Formula & Symmetry & Case & Method & Result \\
\hline
KNa2Hg3SbP & R3m, rhombohedral & in the KNa2Au3SbP lattice & HSE06 & mean density of states in a window of roughly ±0.2 eV centred on E_F 0.478 states/eV per atom \\
PtCdAg2 & P-6m2, hexagonal & - & PBEsol & mean density of states in a window of roughly ±0.2 eV centred on E_F 0.370 states/eV per atom; mean carrier speed at the Fermi energy 8.720 10⁵ m/s; arithmetic mean of the Voigt and Reuss shear moduli 40.81 GPa; aggregate Young's modulus Y (VRH) 111.4 GPa; elastic constant C11 211.1 GPa; elastic constant C12 119.2 GPa \\
SrCa2Ga & P4mm, tetragonal & - & LDA & mean density of states in a window of roughly ±0.2 eV centred on E_F 0.841 states/eV per atom; mean carrier speed at the Fermi energy 3.134 10⁵ m/s \\
Ba2LaAu & P4/mmm, tetragonal & - & BEEF-vdW & mean density of states in a window of roughly ±0.2 eV centred on E_F 1.615 states/eV per atom; mean carrier speed at the Fermi energy 2.662 10⁵ m/s \\
Sn2Si3 & Imm2 & - & LDA & mean density of states in a window of roughly ±0.2 eV centred on E_F 0.072 states/eV per atom \\
ZrTa3C4 & Cmmm, orthorhombic & - & HSE06 & mean density of states in a window of roughly ±0.2 eV centred on E_F 0.244 states/eV per atom \\
NbPt2 & Fd-3m & on the lattice of NbCo2 & PBEsol & mean density of states in a window of roughly ±0.2 eV centred on E_F 0.747 states/eV per atom \\
TiAl2Si & Cmcm & on the lattice of ZrAl2Si & r²SCAN & mean density of states in a window of roughly ±0.2 eV centred on E_F 0.308 states/eV per atom \\
ZrMoC2 & R3m, rhombohedral & - & r²SCAN & mean density of states in a window of roughly ±0.2 eV centred on E_F 0.662 states/eV per atom \\
FeZn & Pm-3m & - & PBEsol & mean density of states in a window of roughly ±0.2 eV centred on E_F 1.055 states/eV per atom; mean carrier speed at the Fermi energy 2.886 10⁵ m/s; electron spin polarization in an energy window around E_F -49.68 %; maximum local spin moment 2.136 Bohr magnetons \\
Rb2RuClBr5 & I4mm, tetragonal & in the Cs2RuClBr5 lattice & PBEsol+SOC & mean density of states in a window of roughly ±0.2 eV centred on E_F 0.628 states/eV per atom; maximum local spin moment 1.355 Bohr magnetons; maximum absolute local orbital moment 0.259 Bohr magnetons \\
GeSe2 & C222 & - & rev-vdW-DF2 & mean density of states in a window of roughly ±0.2 eV centred on E_F 0.184 states/eV per atom; mean carrier speed at the Fermi energy 2.301 10⁵ m/s \\
W3VC2N2 & R-3m, rhombohedral & in the Ti3VC2N2 lattice & PBEsol & mean density of states in a window of roughly ±0.2 eV centred on E_F 0.553 states/eV per atom \\
Nb8Tl & Fmmm, orthorhombic & - & HSE06 & mean density of states in a window of roughly ±0.2 eV centred on E_F 0.719 states/eV per atom \\
Pb2S3 & R-3m, rhombohedral & in the Sn2S3 lattice & rVV10 & mean density of states in a window of roughly ±0.2 eV centred on E_F 0.506 states/eV per atom \\
TaRh2Zn & I4/mmm, tetragonal & - & PBEsol & mean density of states in a window of roughly ±0.2 eV centred on E_F 0.317 states/eV per atom; mean carrier speed at the Fermi energy 6.393 10⁵ m/s; arithmetic mean of the Voigt and Reuss shear moduli 90.59 GPa; aggregate Young's modulus Y (VRH) 241.7 GPa; elastic constant C11 309.4 GPa; elastic constant C12 190.6 GPa \\
Ru3Al5 & P4mm & - & HSE06 & mean density of states in a window of roughly ±0.2 eV centred on E_F 0.479 states/eV per atom \\
CuSnS3 & R-3, rhombohedral & -2.25% strain along [0001], no Poisson relaxation & r²SCAN+D3(BJ) & mean density of states in a window of roughly ±0.2 eV centred on E_F 0.688 states/eV per atom \\
Y2PdAg & P4/mmm, tetragonal & +1% isotropic strain within the (110) plane & HSE06 & mean density of states in a window of roughly ±0.2 eV centred on E_F 0.570 states/eV per atom; strain energy 1.767 meV/atom; mean in-plane normal stress in the tension-positive convention 1.230 GPa \\
Ni6BSn2 & Fm-3m, cubic & - & PBEsol & mean density of states in a window of roughly ±0.2 eV centred on E_F 0.661 states/eV per atom; arithmetic mean of the Voigt and Reuss shear moduli 50.88 GPa; aggregate Young's modulus Y (VRH) 140.1 GPa; elastic constant C11 259.4 GPa; elastic constant C12 153.8 GPa; elastic constant C44 49.63 GPa \\
Ni5Al3 & Cmmm, orthorhombic & +2% isotropic strain within the (100) plane & PBEsol & mean density of states in a window of roughly ±0.2 eV centred on E_F 0.526 states/eV per atom; strain energy 4.420 meV/atom; mean in-plane normal stress in the tension-positive convention 2.339 GPa \\
BaAgGe3 & I4mm, tetragonal & - & r²SCAN & mean density of states in a window of roughly ±0.2 eV centred on E_F 0.218 states/eV per atom; Drude plasma energy ħω_p averaged over directions 4.925 eV; free-carrier plasma energy in the ab plane 5.857 eV; Drude ħω_p (c-axis component) 2.037 eV; ρ × λ (directional average) 21.27 10⁻¹⁶ Ω m²; (ρλ)_ab 15.36 10⁻¹⁶ Ω m² \\
Pb5Si3 & Amm2, orthorhombic & - & HSE06 & mean density of states in a window of roughly ±0.2 eV centred on E_F 0.388 states/eV per atom \\
YNi2Si2 & I4/mmm, tetragonal & - & LDA & mean density of states in a window of roughly ±0.2 eV centred on E_F 0.618 states/eV per atom \\